compound; system; functional; remark; result
clean (111) face of CoSi2 exposing a Si-Co-Si triple layer; tetrakis(dimethylamido)hafnium adsorbed, supercell area of 1.10 nm²; r2SCAN+rVV10; -; "shortest distance from the molecule's N to the surface's Si 1.87 Å; shortest distance from the molecule's Hf to the surface's Si 2.85 Å; max. Δd/d0 of the molecule's Hf-N bonds on adsorption 13 %; Bader net charge of the adsorbate -0.68 e"
an isolated pair of neutral Ne and Xe atoms; lowest electronic state found, relative to the separate atoms; scalar-relativistic LDA; the same calculation in r2SCAN missed its lab check on noble gases' repulsion below 80 eV; "potential energy of interaction with the atoms 1.8 Å apart 5.656 eV; potential energy of interaction with the atoms 2 Å apart 2.841 eV; potential energy of interaction with the atoms 2.2 Å apart 1.352 eV; potential energy of interaction with the atoms 2.4 Å apart 0.599 eV; potential energy of interaction with the atoms 2.6 Å apart 0.236 eV; potential energy of interaction with the atoms 2.8 Å apart 0.071 eV"